Simulation summary

PET-OMAD-S (machine-learned potential) predicts that RuCuAl4 (space group P4/mmm) has a lowest optical phonon frequency at Γ (imaginary shown as negative) of 129.7 cm-1.
optB88-vdW gives Bi replacing Te in AuSbTe2 (space group No. 65) (1 in 16) a D(E) averaged from about 0.4 eV below to about 0.4 eV above EF of 0.489 states/eV per atom.
MS1 predicts that Ge replacing Al (next to 4 P) in ordered AlP0.75As0.25 (space group No. 25) (1 in 16) (remark: doubtful: the moment doesn't fit the electron count, so bands are partly filled on this k-mesh) has a calculated largest eigenvalue gap in the neighborhood of the Fermi level of 1.663 eV and a calculated HOMO-LUMO energy gap ΔEHL of 0.000 eV.
HISS predicts that the (100) surface of CoPt4Ni4 (space group I4/mmm) (15.8 Å film) (remark: doubtful: it includes the strain energy of another functional's geometry) has a specific surface energy of 1.66 J m⁻².
v2-sregTM gives a (100) surface slab of Pt8Al (about 8 Å thick ({110} on the underlying cubic axes), with Ni for the outermost Pt) a work function of 4.29 eV.
r²SCAN gives a neutral Sr vacancy (site 1 of 2) in Sr3TiCr2O9 (space group No. 156) (45-atom cell) a D(E) averaged from about 0.4 eV below to about 0.4 eV above EF of 0.403 states/eV per atom, a total magnetization of the cell of 0.004 Bohr magnetons and a largest single-site spin moment (m_max) of 1.626 Bohr magnetons.
GGA-PBEsol predicts that Rb2PbSnGeSe4 (space group No. 8) has an average volume per atom of 30.3 Å3/atom.
HSE12 gives a (010)-oriented surface of Ag2CuZn3 (space group No. 65) (19.0 Å film) a D(E) averaged from about 0.2 eV below to about 0.2 eV above EF of 0.213 states/eV per atom.
GGA-PBEsol gives Br substituting for S in AgZn2MnS4 (space group I-42m) (1 in 16) a unit cell dimension a of 5.370 Å, a lattice constant c of 11.21 Å, an average bond length at the dopant site (4 nearest neighbors) of 2.656 Å and a relative variation of the volume per atom of 2.168 %.
r²SCAN gives a neutral Mo interstitial in TaMoS2Se2 (space group P3m1) (36-atom cell, from the pure elements) (remark: doubtful: it includes the strain energy of another functional's geometry) an energy of formation of 2.87 eV.
r²SCAN gives a neutral Mo vacancy in Zr3Nb2MoN6 (space group No. 187) (48-atom cell) a D(E) averaged from about 0.4 eV below to about 0.4 eV above EF of 0.407 states/eV per atom.
HSE06+D3 gives Te substituting for I in BeZnI4 (space group C2) (1 in 24) a unit cell dimension a of 6.157 Å, a unit-cell edge length b of 6.415 Å, a lattice constant c of 11.70 Å, an average bond length at the dopant site (2 nearest neighbors) of 2.519 Å and a relative variation of the volume per atom of -0.979 %.
GGA-PBEsol predicts that V2MnSi6 (space group No. 21) has a D(E) averaged from about 0.4 eV below to about 0.4 eV above EF of 0.430 states/eV per atom, a spin polarisation near the Fermi level of -12.75 % and a largest single-site spin moment (m_max) of 0.460 Bohr magnetons.
r²SCAN+D3(BJ)-ATM+SOC gives a (100)-oriented surface of BaIrAs2 (space group No. 63) (11.5 Å film) (remark: doubtful: it includes the strain energy of another functional's geometry) a specific surface energy of 1.04 J m⁻².
HSE gives the (100) surface of RaBiO2I (space group Cmcm) (12.3 Å film) an IP of 5.81 eV.
r²SCAN predicts that UPtAl (space group P-62m) (remark: doubtful: it includes the strain energy of another functional's geometry) has a formation energy from the elements of -0.87 eV atom⁻¹.